A F-on-C substitution in 4H-silicon carbide (P6_3mc, hexagonal) (4H polytype, charge +2, spin 1/2, on the quasi-cubic site of C, about Cs symmetry, nucleus: Si with 4 C at 1.88 to 1.89 Å, 3.14 Å from the atom with the most spin) was studied in r2SCAN on HSE06 geometries (remark: this charge is never the stable one), where its integrated spin magnetization in the atom's Voronoi volume equals 0.017 electrons.
Within ωB97M-V/SMD//B3LYP-D4, the Sn-O bond-breaking reaction in aqueous etching of Sn silicate by the F⁻ ion (cluster model Sn(OH)3-OSi(OH)3) (3 extra explicit H2O, [etchant] = 1 M, incoming ligand coordinates to the metal first) (remark: this method missed its lab check; includes the metal's uptake of water; the metal may hold too few waters; forms with a further bridge, which can be much lower, were left out) is found to have a Gibbs free energy of the reactant complex relative to the separated reactants at 25 °C of -27.8 kJ mol⁻¹, a Gibbs free energy of the first transition state (Sn-F bond formation) relative to the separated reactants at 25 °C of -12.4 kJ mol⁻¹, a free-energy difference at 25 °C (first intermediate, with the bond intact and a non-water entering group attached to the metal, minus separated reactants) of -67.8 kJ mol⁻¹, a Gibbs energy ΔG at 25 °C of transition state 2 (2 hydrogen transfers) referenced to infinitely separated reactants of -33.8 kJ mol⁻¹, a Gibbs free energy of the second intermediate (bond intact, new non-water ligand on the metal) relative to the separated reactants at 25 °C of -49.7 kJ mol⁻¹ and a ΔG(TS3, Sn–O cleavage) vs. separated reactants at 25 °C of -32.1 kJ mol⁻¹.
the removal of one bromine atom from an isolated InBr2I molecule to leave InBrI was studied in ωB97M-V//ωB97X-D3(BJ) (remark: not checked against measurements), where its bond cleavage energy at 0 K equals 3.08 eV.
Bis(ethylcyclopentadienyl)ruthenium adsorbed on a full inhibitor layer of butanethiol (bound by BuSH + OH* → C4H9S* + H2O; 2.7 per nm²) on a-TiO2 slab with 4.1 surface OH per nm² (supercell area of 1.46 nm²) was studied in transition-state theory on rev-vdW-DF2//r2SCAN+rVV10 (remark: not checked against measurements; one patch of a glass that a learned potential made; with estimated vibrations), where its Arrhenius activation energy for molecular desorption (250 °C) equals 0.70 eV, its 150 °C rate constant for desorption as the intact molecule, as log10(k/s⁻¹) equals 9.9, its 250 °C rate constant for desorption as the intact molecule, as log10(k/s⁻¹) equals 11.5 and its 350 °C rate constant for desorption as the intact molecule, as log10(k/s⁻¹) equals 12.6.
the gas-phase reaction SiH3F → SiH2 + HF was studied in PBE0-D3(BJ) (remark: not checked against measurements; the saddle lies below the separated products), where its single-step enthalpy barrier at 298 K equals 350.3 kJ mol⁻¹ and its ΔS‡ (298 K, 1 bar), one step equals 15 J/(mol K).
Within a mean-field microkinetic model on optB88-vdW//rev-vdW-DF2 (worse than guessing on published processes), thermal ALD of Rh on Rh(111) from Rh(MeCp)(chd), then (CH3)2NNH2 (doses: 10 Pa for 2 s then 100 Pa for 10 s, with 5 s purges, chd: 1,3-cyclohexadiene) (remark: this model missed its lab check; the model has no sink for the precursor's carbon, so any that stays limits growth; no growth of Rh, with solid C favoured; that may be false, as this functional puts deposition too far uphill) is found to have a net Rh loading per cycle at T = 200 °C of 0.00 atoms/nm² and a net Rh loading per cycle at T = 300 °C of 0.00 atoms/nm².
near-interfacial V_O in an amorphous Al2O3/InGaZnO4 bilayer, both layers amorphous (1.2 Å into the amorphous Al2O3 from interface 1, total charge +1, reaction: H in the O vacancy → the vacancy + H on a nearby anion) was studied in HISS (remark: one path at one site in one model; the reactants have a lower arrangement; not checked against measurements), where its Ea,fwd equals 2.14 eV.
the gas-phase dissociation CoMe(CO)4 → CoMe(CO)3 + CO was studied in r2SCAN-D4//ωB97X-D3(BJ) (remark: not checked against measurements; a ground state's spin is unsure), where its bond cleavage energy at 0 K equals 1.54 eV.
Within B3LYP-D4/C-PCM, the reaction Si(GeH3)(OH)2-GeH3 + HF + HCl (aq, Si-Ge cleavage, SiGe cluster model) (associative mechanism, 3 additional explicit waters, preformed etchant complex at 1 mol/L) (remark: this method missed its lab check; ωB97M-V's barriers for Ge and SiGe are far above those from measured etch rates) is found to have an increase in Gibbs energy at 25 °C across the pair of points setting the barrier in ωB97M-V of 78.1 kJ mol⁻¹.
A Zn atom (neighbours O at 1.92, 1.93, 2.06 and 2.18 Å; nearest metal Zn at 2.86 Å; 2.28 Å from the defect) at an O vacancy (charge +2; the missing O was bonded to 1 In, 1 Ga and 2 Zn; nearest metals Zn at 2.1 Å, In at 2.2 Å, Zn at 2.3 Å, Ga at 2.6 Å and Ga at 3.6 Å) in amorphous phase of InGaZnO4 (3 K/ps quench) was studied in HSE06 ΔSCF on r2SCAN geometries (remark: not checked against measurements; a learned potential made the glass; includes a lasting rearrangement of the glass; without the cell's charged background, about 0.2 eV higher per unit of positive charge), where its Zn 2p BE shift vs. mean Zn BE of the defect-free film equals 0.65 eV.
One He atom in a-HfSiO4 (at the saddle point of the bottleneck found in one amorphous cell, encircled by 3 Hf, 4 Si and 7 O atoms, centered 1.92 Å from the closest unperturbed network atom, He and O making the closest contact at 2.16 Å) was studied in r2SCAN+rVV10 (remark: a learned potential made the glass), where its rigid-host harmonic ω_max of the guest equals 660 cm⁻¹ and its 2nd largest harmonic wavenumber of the guest species with the host immobilized equals 420 cm⁻¹.
Within LAK on r2SCAN geometries, a metal with a share of the trapped electrons at an O vacancy (charge 0) in amorphous In-Ga-Zn oxide (In:Ga:Zn = 4:1:1) (remark: such values missed their lab check, which had only other elements; a learned potential made the glass; some sites may ionize in a larger cell; some sites aren't minima in HSE06; some sites include a lasting rearrangement of the glass) is found to have an unsigned ¹¹⁵In QCC (C_Q), avg. of 16 In sites of 236 MHz, a ¹¹⁵In C_Q magnitude (min. of 16 In sites) of 112 MHz, a largest ¹¹⁵In NMR quadrupolar coupling magnitude C_Q among 16 sites where the atom in question is indium of 329 MHz, a SD (1σ) of abs(C_Q) for ¹¹⁵In over 16 In sites of 65 MHz, a mean magnitude of the ¹¹⁵In quadrupolar coupling constant C_Q over the 11 sites coordinated by 4 O of 256 MHz and a mean magnitude of the ¹¹⁵In quadrupolar coupling constant C_Q over the 3 sites coordinated by 5 O of 195 MHz.